With SevenNet-l3i5+D3(BJ) (machine-learned potential), we obtain for hexagonal LaH2F (P6/mmm, no. 191) (uniaxial ε_[11-20] = -3%, ε⊥ = 0) an energy relative to the unstrained cell of 7.101 meV/atom and a uniaxial stress, positive in tension of -4.861 GPa.

With SevenNet-l3i5 (machine-learned potential), we obtain for RuPd2Ni3Si3 (Amm2) (+1.5% biaxial strain in the (001) plane) an energy relative to the unstrained cell of 3.683 meV/atom and a mean in-plane stress, positive in tension of 3.095 GPa.

With bond-order (force field), we obtain for orthorhombic Cd3Se2Te (Cmc21, no. 36) (under biaxial strain of +2% in the (010) plane) an energy relative to the unstrained cell of 6.131 meV/atom and a mean in-plane stress, positive in tension of 1.608 GPa.

With PET-OMAD-S (machine-learned potential), we obtain for NbW2CN2 (P-6m2) (-1.6% biaxial strain in the (0001) plane) an energy relative to the unstrained cell of 11.23 meV/atom and a mean in-plane stress, positive in tension of -11.12 GPa.

Calculations on Na4Ag4Se2TeS (I4mm) (-0.8% uniaxial strain along [100]) with DFT-LDA yield an energy relative to the unstrained cell of 0.218 meV/atom and a uniaxial stress, positive in tension of -0.360 GPa.

Calculations on monoclinic WVO4 (P21/c, no. 14) (under biaxial strain of +1.6% in the (010) plane) with PET-OMat-S (machine-learned potential) yield an energy relative to the unstrained cell of 4.808 meV/atom and a mean in-plane stress, positive in tension of 4.202 GPa.

With r²SCAN, we obtain for tetragonal Ba2TiSnO6 (P4/mmm, no. 123) (under biaxial strain of -2.4% in the (100) plane) an energy relative to the unstrained cell of 17.58 meV/atom and a mean in-plane stress, positive in tension of -9.173 GPa.

With PET-OMat-S (machine-learned potential), we obtain for tetragonal Mg2SnSiN4 (I-4, no. 82) (under biaxial strain of -1.5% in the (100) plane) an energy relative to the unstrained cell of 3.998 meV/atom and a mean in-plane stress, positive in tension of -3.398 GPa.

With PBE+D3(BJ), we obtain for monoclinic ordered Cd0.5Zn0.5Cl2 (C2/m, no. 12) (shear strain of +1.5% between the [010] and [001] directions) an energy relative to the unstrained cell of 0.320 meV/atom and a shear stress of 0.309 GPa.

Calculations on Hg2STe (P3m1) (+2% biaxial strain in the (0001) plane) with r²SCAN yield an energy relative to the unstrained cell of 5.612 meV/atom and a mean in-plane stress, positive in tension of 1.454 GPa.

With DFT-LDA, we obtain for monoclinic Zn2GeSiN4 (P21, no. 4) (under biaxial strain of -0.5% in the (001) plane) an energy relative to the unstrained cell of 0.726 meV/atom and a mean in-plane stress, positive in tension of -2.049 GPa.

With GGA-PBEsol, we obtain for R-niobium pentoxide (C2/m, no. 12) (uniaxial ε_[010] = +1.5%, ε⊥ = 0) (remark: doubtful) an energy relative to the unstrained cell of 2.917 meV/atom.